Simulation summary

When K2MnCr2S6 (space group C2/m) is calculated with DFT-r2SCAN, the shear modulus is 29 GPa and the Young's modulus (Y) is 73 GPa. When In2SbTe (space group P4/mmm) is calculated with the bands' velocities (r2SCAN, with PBEsol's spin-orbit correction), the plasma frequency (r2SCAN, with any SOC correction) is 5.81 eV. We ran r2SCAN+DMFT at 600 K with no U on the anions on NiAs2O4 (space group P4_2/mbc) and found that its DMFT absorption onset (α = 5 μm⁻¹) in the insulating state is 3.7 eV, its α_sol (200 nm insulator film, DMFT) is 2 %, its α(633 nm) from DMFT is 0.0 per μm, its DMFT-calculated reflectivity R at λ = 633 nm is 13 % and its E_g (paramagnetic, DMFT optics) is 2.9 eV. When Pd3Ag5 (space group R-3m) is calculated with r2SCAN+rVV10, the cell volume per atom is 16.0 Å³ per atom. When the SiAs2Te4(0001) surface (space group R-3m) is calculated with r2SCAN+rVV10, the ionisation energy is 4.54 eV. When Ca2MnN3 (space group Cmce) is calculated with DFT-r2SCAN, the largest site-resolved magnetic moment is 1.27 Bohr magnetons, the μ_0M_s is 0.00 T and the E(lowest non-FM order) − E(FM) is -36 meV per magnetic atom. When Hf2Ti3N4 (space group P-3m1) is calculated with DFT-r2SCAN, the formation energy is -1.73 eV/atom. When MgZn4Te5 (space group I-4) (temperature: 300) is calculated with r2SCAN+rVV10, the lattice thermal conductivity κ_L in the c direction at 300 K from the phonon BTE with the r2SCAN functional is 14.03 W/(m·K).